DFT results

GeSiC2 [P-6m2], neutral vacancy on the carbon sublattice (next to 3 Si), 36-atom host supercell / r2SCAN+rVV10 / average displacement of first-nearest-neighbor atoms away from the defect site -0.012 Å / maximum host-atom displacement 0.049 Å
Pt3Ti [Cmmm], zirconium incorporated on the titanium sublattice, doped with 25% zirconium and biaxially strained by -0.5% in the (110) plane / WC / electronic density of states near the Fermi level (within about 0.4 eV) 0.467 states/eV per atom
Pb2SnTiO6 [P4mm], neutral Li interstitial, 30-atom cell / GGA-PBE / calculated largest eigenvalue gap in the neighborhood of the Fermi level 1.971 eV / calculated gap between the highest occupied and lowest unoccupied levels 0.000 eV
SiGe5C2 [P-42m], aluminum incorporated on the germanium sublattice (next to 4 Ge), site fraction 1/20 / DFT-LDA / electronic density of states near the Fermi level (within about 0.4 eV) 0.165 states/eV per atom
Si5C3Ge2 [I-4m2] / MACE-MPA-0 (machine-learned potential) (remark: doubtful: it relaxed to a cell whose proportions differ from the given one's by over 8%) / G_Hill 55.93 GPa / VRH-averaged elastic modulus E 147.0 GPa / elastic stiffness constant C11 207.2 GPa / elastic stiffness constant C12 72.12 GPa / elastic stiffness constant C13 105.7 GPa / elastic stiffness constant C33 210.2 GPa
ZnSiN2 [P3m1] / GGA-PBEsol / reciprocal of the direction-averaged inverse hole effective mass 0.615 m_0 / G_Hill 94.46 GPa / VRH-averaged elastic modulus E 241.9 GPa / elastic stiffness constant C11 319.6 GPa / elastic stiffness constant C12 125.5 GPa
Al2Zn3Pt3 [Pm], lead incorporated on the aluminum sublattice (12-fold site), site fraction 1/8 / r²SCAN / cell length a 5.379 Å / cell length b 4.206 Å / c 5.352 Å / average of the 12 shortest interatomic distances from the doping site 2.980 Å / relative change in mean atomic volume 4.504 %
WHfO5 [Pm] / SevenNet-l3i5 (machine-learned potential) / mean atomic volume 14 Å³/atom